Simulation summary

1. α-quartz SiO₂, tin-vacancy pair (Sn_Si–Va_O), spin state with total moment 0 μB for defect charge 0 and 1 μB for defect charge -1: DD-r2SCAN (remark: such values missed their lab check) E(q = 0, Req of q = -1) − E(q = 0, Req of q = 0) 1.80 eV, mean number of phonons emitted (Huang–Rhys factor) on relaxing in charge state 0 from the charge -1 geometry 79, effective vibrational quantum ħΩ at charge 0 along the generalized coordinate Q between charge states 0 and -1 19 meV, E(q = -1, Req of q = 0) − E(q = -1, Req of q = -1) 1.95 eV, mean number of phonons emitted (Huang–Rhys factor) on relaxing in charge state -1 from the charge 0 geometry 77, effective vibrational quantum ħΩ at charge -1 along the generalized coordinate Q between charge states 0 and -1 22 meV
2. monoclinic HfO₂ (P2₁/c), fluorine-vacancy pair (F_O–Va_O), O sites: CN = 4 to Hf, d_avg = 2.20 Å, and CN = 3 to Hf, d_avg = 2.08 Å, M = 0 μB (q = -1), 1 μB (q = -2): r²SCAN (remark: a lower electronic state was found; one charge would lose its carrier to a band; from an extrapolated curve; such values missed their lab check) E(q = -2, Req of q = -1) − E(q = -2, Req of q = -2) 0.56 eV, mean number of phonons emitted (Huang–Rhys factor) on relaxing in charge state -2 from the charge -1 geometry 16
3. Si, aluminum-gold pair (Al_Si–Au_Si), spin state with total moment 2 μB for defect charge 0 and 1 μB for defect charge -1: r²SCAN (remark: the spin is unsure; a lower electronic state was found; such values missed their lab check) E(q = 0, Req of q = -1) − E(q = 0, Req of q = 0) 0.11 eV, mean number of phonons emitted (Huang–Rhys factor) on relaxing in charge state 0 from the charge -1 geometry 7.4, effective vibrational quantum ħΩ at charge 0 along the generalized coordinate Q between charge states 0 and -1 15 meV, E(q = -1, Req of q = 0) − E(q = -1, Req of q = -1) 0.09 eV, mean number of phonons emitted (Huang–Rhys factor) on relaxing in charge state -1 from the charge 0 geometry 5.9, effective vibrational quantum ħΩ at charge -1 along the generalized coordinate Q between charge states 0 and -1 15 meV
4. 4H-SiC (P63mc), Mg on Si's site next to a vacancy of C, on the hexagonal site of C and the quasi-cubic site of Si, net spin 0 μB at charge 0 and 1 μB at charge -1: DD-r2SCAN (remark: such values missed their lab check) E(q = 0, Req of q = -1) − E(q = 0, Req of q = 0) 0.49 eV, mean number of phonons emitted (Huang–Rhys factor) on relaxing in charge state 0 from the charge -1 geometry 10, effective vibrational quantum ħΩ at charge 0 along the generalized coordinate Q between charge states 0 and -1 43 meV, E(q = -1, Req of q = 0) − E(q = -1, Req of q = -1) 0.45 eV, mean number of phonons emitted (Huang–Rhys factor) on relaxing in charge state -1 from the charge 0 geometry 9.5, effective vibrational quantum ħΩ at charge -1 along the generalized coordinate Q between charge states 0 and -1 41 meV